{"compound": "C", "space_group": "Fd-3m", "system": "Al on C's site next to Ge on C's site, in its lowest form at each charge", "method": "hybrid DFT (HSE06)", "remark": "the pair may not be bound", "V_rel (q = -1, E_F = VBM) [Å^3]": 20.7, "relaxation volume ΔV_rel of the -1 charge state, Fermi energy at the conduction band edge [Å^3]": 19.9, "dE_f/dε_∥ ((001) biaxial strain, tension positive, charge state -1, E_F = E_VBM) [meV/%]": -1070, "minimum ∂E_form/∂ε over orientations, uniaxial tension along [110] with lateral relaxation, charge state -1, Fermi level at E_v [meV/%]": -570, "formation energy change per unit tensile strain under [110] uniaxial stress, highest value over orientations, q = -1, E_F at the valence band maximum [meV/%]": -489}